First-principles data

KHg₂ (space group Imma), +2.4% uniaxial strain along [100], other dimensions held | PET-MAD-S 1.6 (machine-learned potential) | energy relative to the unstrained structure: 1.673 meV/atom | σ_uniaxial (tensile > 0): 0.693 GPa
Pd₂Ni₂SiGe₃ (space group Pm), -2% biaxial strain in the (001) plane | SevenNet-0 (machine-learned potential) | energy relative to the unstrained structure: 4.328 meV/atom | half-trace of the in-plane stress tensor (compression negative): -2.340 GPa
In₆Se₅S, nanosheet, -1.2% biaxial strain in its plane | PET-MAD-S 1.6 (machine-learned potential) | energy relative to the unstrained structure: 2.343 meV/atom | average in-plane stress (tensile positive): -0.928 N/m
Ta₂O₅ (space group Cmmm), +1% biaxial strain in the (100) plane | optB88-vdW | energy relative to the unstrained structure: 4.310 meV/atom | half-trace of the in-plane stress tensor (compression negative): 4.906 GPa
SnGe (space group P6₃mc), +2.4% biaxial strain in the (11-20) plane, other dimensions held | LDA | energy relative to the unstrained structure: 13.69 meV/atom | half-trace of the in-plane stress tensor (compression negative): 3.012 GPa
Ga₄Al₃P₇ (space group R3m), +2% biaxial strain in the (0001) plane, other dimensions held | GFN1-xTB (tight binding) | energy relative to the unstrained structure: 8.898 meV/atom | half-trace of the in-plane stress tensor (compression negative): 3.086 GPa
FePdNi6 (space group P4/mmm), +1.5% biaxial strain in the (001) plane | PET-OMat-S (machine-learned potential) | energy relative to the unstrained structure: 3.581 meV/atom | half-trace of the in-plane stress tensor (compression negative): 3.209 GPa
calcite-type FeBO₃ (space group R-3c), +1.6% uniaxial strain along [0001], other dimensions held | MACE-MPA-0 (machine-learned potential) (remark: not the ground state) | energy relative to the unstrained structure: 1.507 meV/atom | σ_uniaxial (tensile > 0): 3.182 GPa
MoSSe (space group P63mc), +2.25% biaxial strain in the (0001) plane | PBE+D3(BJ) | energy relative to the unstrained structure: 13.49 meV/atom | half-trace of the in-plane stress tensor (compression negative): 5.198 GPa
CuBiOTe (space group P4/nmm), +2% biaxial strain in the (100) plane, other dimensions held | PET-OMat-S (machine-learned potential) | energy relative to the unstrained structure: 6.535 meV/atom | half-trace of the in-plane stress tensor (compression negative): 2.452 GPa
HfGe₂SiO₈ (space group Pmmm), +1.5% uniaxial strain along [001] | SevenNet-0 (machine-learned potential) | energy relative to the unstrained structure: 2.866 meV/atom | σ_uniaxial (tensile > 0): 5.965 GPa
orthorhombic MgGeN₂, +2% biaxial strain in the (100) plane | PET-MAD-S 1.6 (machine-learned potential) | energy relative to the unstrained structure: 9.066 meV/atom | half-trace of the in-plane stress tensor (compression negative): 6.010 GPa
double perovskite Sr₂MgWO₆ (space group I4/m), -1% uniaxial strain along [001] | LDA | energy relative to the unstrained structure: 0.907 meV/atom | σ_uniaxial (tensile > 0): -2.304 GPa
BiTeCl (space group P6₃mc), +2% biaxial strain in the (0001) plane, other dimensions held | LDA | energy relative to the unstrained structure: 4.678 meV/atom | half-trace of the in-plane stress tensor (compression negative): 1.461 GPa
scheelite-type ZrGeO₄, +2.4% biaxial strain in the (110) plane, other dimensions held | rigid-ion Morse (force field) | energy relative to the unstrained structure: 19.00 meV/atom | half-trace of the in-plane stress tensor (compression negative): 11.17 GPa
Ge₂SSe, nanosheet, -2.4% biaxial strain in its plane | GGA-PBE | energy relative to the unstrained structure: 8.607 meV/atom | average in-plane stress (tensile positive): -1.436 N/m
zircon-type LaVO₄, +3% biaxial strain in the (100) plane | GGA-PBEsol | energy relative to the unstrained structure: 21.11 meV/atom | half-trace of the in-plane stress tensor (compression negative): 7.240 GPa
ScInGa2N4 (space group Pm), +3% uniaxial strain along [100] | MACE-MPA-0 (machine-learned potential) | energy relative to the unstrained structure: 6.659 meV/atom | σ_uniaxial (tensile > 0): 5.410 GPa
Hg₄ZnSe₅ (space group R3m), +2% uniaxial strain along [0001], other dimensions held | Stillinger-Weber (force field) | energy relative to the unstrained structure: 2.691 meV/atom | σ_uniaxial (tensile > 0): 1.602 GPa
In₂AlP₂As (space group P3m1), +3% biaxial strain in the (0001) plane, other dimensions held | GFN1-xTB (tight binding) | energy relative to the unstrained structure: 19.76 meV/atom | half-trace of the in-plane stress tensor (compression negative): 4.002 GPa
Mg₄Zn₃O₇ (space group Imm2), +3% biaxial strain in the (010) plane | rigid-ion Morse (force field) | energy relative to the unstrained structure: 15.20 meV/atom | half-trace of the in-plane stress tensor (compression negative): 8.025 GPa
chalcopyrite AgGaS₂ (space group I-42d), -1% biaxial strain in the (001) plane | LDA | energy relative to the unstrained structure: 1.023 meV/atom | half-trace of the in-plane stress tensor (compression negative): -0.748 GPa
SnGeSi₂O₈ (space group Cmm2), -1% biaxial strain in the (001) plane | MACE-MPA-0 (machine-learned potential) | energy relative to the unstrained structure: 2.368 meV/atom | half-trace of the in-plane stress tensor (compression negative): -4.085 GPa
karrooite (MgTi2O5) (space group Cmcm), +2% biaxial strain in the (100) plane, other dimensions held | PET-OMAD-S (machine-learned potential) | energy relative to the unstrained structure: 9.772 meV/atom | half-trace of the in-plane stress tensor (compression negative): 6.600 GPa
AuInSn (space group Amm2), -2% uniaxial strain along [001] | PET-OMAD-S (machine-learned potential) | energy relative to the unstrained structure: 1.048 meV/atom | σ_uniaxial (tensile > 0): -0.706 GPa
TaWSe₄ (space group C2/m), +1.5% biaxial strain in the (100) plane | PBE+D3(BJ) | energy relative to the unstrained structure: 5.793 meV/atom | half-trace of the in-plane stress tensor (compression negative): 3.015 GPa
LaZnPO (space group P4/nmm), +0.5% biaxial strain in the (100) plane | PET-OMAD-S (machine-learned potential) | energy relative to the unstrained structure: 0.292 meV/atom | half-trace of the in-plane stress tensor (compression negative): 0.531 GPa
In₃P₂As (space group Cc), +1% uniaxial strain along [001] | GGA-PBEsol | energy relative to the unstrained structure: 0.617 meV/atom | σ_uniaxial (tensile > 0): 0.824 GPa
Cu2Cd (space group P63/mmc), +2% uniaxial strain along [11-20] | PET-OMat-S (machine-learned potential) | energy relative to the unstrained structure: 1.330 meV/atom | σ_uniaxial (tensile > 0): 1.415 GPa
zinc-blende AlP (space group F-43m), -4.5% uniaxial strain along [110] | PET-OMat-S (machine-learned potential) | energy relative to the unstrained structure: 17.90 meV/atom | σ_uniaxial (tensile > 0): -6.149 GPa
La₂Au₄GaSb (space group R-3m), +1.2% biaxial strain in the (10-10) plane | GGA-PBEsol | energy relative to the unstrained structure: 0.897 meV/atom | half-trace of the in-plane stress tensor (compression negative): 0.588 GPa
BiSbSeTe₂, nanosheet, -1.5% biaxial strain in its plane | GGA-PBEsol | energy relative to the unstrained structure: 3.992 meV/atom | average in-plane stress (tensile positive): -1.296 N/m